1. trigonal Cs2PtC2(10-10) on ferroelectric orthorhombic ZrO2(210): r²SCAN+rVV10 work of separation W_sep 0.872 J m-2, minimum interfacial distance 2.80 Å, dipole potential step across the interface -2.89 eV
2. cubic PbSe(100)/sodalite-type Ca4Al6O13(100) heterostructure: r²SCAN+rVV10 with HSE06 band edges ΔE_v (PbSe relative to Ca4Al6O13) 2.73 eV, ΔE_c (PbSe relative to Ca4Al6O13) -2.56 eV
3. cubic PbSe(100)/wurtz-stannite Cu2MgSiS4(010) heterostructure: r²SCAN+rVV10 with HSE06 band edges ΔE_v (PbSe relative to Cu2MgSiS4) 0.917 eV, ΔE_c (PbSe relative to Cu2MgSiS4) -1.88 eV
4. MgBr2/MoSi2N4 vdW heterojunction: r²SCAN+rVV10 with HSE06 band edges ΔE_c (MgBr2 relative to MoSi2N4) 1.41 eV
5. cubic ZrN(100) on top of orthorhombic BaGeO3(001): r²SCAN+rVV10 with HSE06 band edges (remark: this method failed a lab check: a barrier's change between two metals on one substrate) electron barrier height 0.0209 eV, hole barrier height 5.48 eV
6. TiO2(112) [I41/amd] on tetragonal InGaP2(112) [zincblende (110)]: r²SCAN+rVV10 work of separation W_sep 0.522 J m-2, minimum interfacial distance 1.65 Å, dipole potential step across the interface 0.783 eV
7. cubic Ca(111) on hexagonal BaAgP(0001), lattice match 2: r²SCAN+rVV10 minimum interfacial distance 4.08 Å, dipole potential step across the interface 1.37 eV
8. Zr3GaC (No. 221): r²SCAN bulk modulus 143 GPa